We ran optB88-vdW//rev-vdW-DF2 on Mo(C6H6)2 adsorbed on Mo(111) (remark: the same calculation in rev-vdW-DF2 missed its lab check on binding energies) and found that its harmonic Gibbs free energy of adsorption at 10 Pa and 200 °C is -0.21 eV, its harmonic Gibbs free energy of adsorption at 10 Pa and 300 °C is 0.04 eV and its harmonic Gibbs free energy of adsorption at 10 Pa and 400 °C is 0.30 eV.
When SiCl$_3$I on the silicon-terminated IrSi(011) surface, Miller index referred to axes b < a < c is calculated with rev-vdW-DF2 (remark: this method missed its lab check on binding energies), the harmonic Gibbs free energy of adsorption at 10 Pa and 200 °C is 0.64 eV, the harmonic Gibbs free energy of adsorption at 10 Pa and 300 °C is 0.89 eV and the harmonic Gibbs free energy of adsorption at 10 Pa and 400 °C is 1.14 eV.